compound & symmetry & case & method & remark & formation energy [eV] \\
\hline
ScCu4P2 & P42/mnm & neutral Sc antisite on the Cu site, 28 atoms per supercell, pure elements as reference & r2SCAN & - & -0.17 \\
ordered NbAs0.5P0.5 & C2 & neutral vacant As site (site 2 of 2), 36 atoms per supercell, pure elements as reference & AM05 & doubtful: it includes the strain energy of another functional's geometry & 4.04 \\
In6AlAs2Sb5 & Cm & neutral Sb-on-In antisite (site 5 of 6), 42-atom cell, from the pure elements & SevenNet-0 (machine-learned potential) & - & 0.75 \\
B8PAs6Sb & Cm & neutral vacant B site (site 4 of 8), 32 atoms per supercell, pure elements as reference & PET-OMat-S (machine-learned potential) & - & 0.85 \\
Ga2Al2N3As & Cm & neutral vacant Ga site (site 4 of 4), 32 atoms per supercell, pure elements as reference & r2SCAN & - & -0.08 \\
SrRh6Ge3Si & P-6m2 & neutral Ge antisite on the Rh site (12-fold site), 33 atoms per supercell, pure elements as reference & PET-OMat-S (machine-learned potential) & - & 1.27 \\
MgTiCu4 & P4/mmm & neutral Mg-on-Ti antisite, 24-atom cell, from the pure elements & PBEsol & - & 0.13 \\
ordered ZnSe0.75Te0.25 & I-42m & neutral Te self-interstitial, 32 atoms per supercell, pure elements as reference & r2SCAN & - & 3.02 \\
Au2Bi3 & P63/mmc & neutral vacant Bi site (6-fold site), 30-atom cell, Au-rich growth conditions & PET-OMat-S (machine-learned potential) & - & 0.76 \\
ordered Ba0.5Sr0.5Al2O4 & P-31m & neutral Sr self-interstitial, 42 atoms per supercell, pure elements as reference & r2SCAN & - & 5.43 \\
Zr2WSi2 & P4/mbm & neutral vacant Si site, 30 atoms per supercell, pure elements as reference & HSE06 & doubtful: it includes the strain energy of another functional's geometry & 3.94 \\
Pt2NiCuAl6 & P3m1 & neutral Al vacancy (next to 3 Cu and 3 Pt), 30-atom cell, from the pure elements & PBEsol & - & 1.76 \\
InGa6As6Sb & Cm & neutral vacant Ga site (site 3 of 6), 42 atoms per supercell, pure elements as reference & HSE06 & doubtful: it includes the strain energy of another functional's geometry & 4.18 \\
CsNa2Bi & P-3m1 & neutral vacant Na site (11-fold site), 32 atoms per supercell, pure elements as reference & PET-OMat-S (machine-learned potential) & - & 1.06 \\
ZrPS & C2/m & neutral interstitial N atom, 30 atoms per supercell, pure elements as reference & PBEsol & - & 0.31 \\
Co2Pt3Ni & P-3 & neutral Ni vacancy, 36-atom cell, from the pure elements & HSE06 & doubtful: it includes the strain energy of another functional's geometry & 1.32 \\
In7P5Sb2 & R3m & neutral vacant P site (site 4 of 5), 42 atoms per supercell, pure elements as reference & r2SCAN & doubtful & 2.68 \\
MgTi2Rh3 & P4/mmm & neutral vacant Ti site, 24 atoms per supercell, pure elements as reference & SG4 & - & 2.59 \\
Yb5Cu2Cd & I4/mcm & neutral vacant Yb site (14-fold site), 32 atoms per supercell, pure elements as reference & PBEsol & - & 1.44 \\
InGa4Te7 & Pmn21 & neutral vacant Ga site (site 1 of 2), 24 atoms per supercell, pure elements as reference & PBEsol & - & 1.53 \\
ordered Mg0.25Cd0.5Hg0.25Te & I-42m & neutral Cd self-interstitial, 40 atoms per supercell, pure elements as reference & HSE06 & - & 2.05 \\
TiNbWN3 & P3m1 & neutral Nb antisite on the Ti site, 24 atoms per supercell, pure elements as reference & GAM & - & 0.95 \\
PtAgCuAl3 & Pmm2 & neutral Pt antisite on the Ag site, 24 atoms per supercell, pure elements as reference & AM05 & doubtful: it includes the strain energy of another functional's geometry & -0.82 \\
Hf2Zr2TaSe10 & P-3m1 & neutral Ta antisite on the Zr site, 45 atoms per supercell, pure elements as reference & r²SCAN+SOC & doubtful: it includes the strain energy of another functional's geometry & 2.14 \\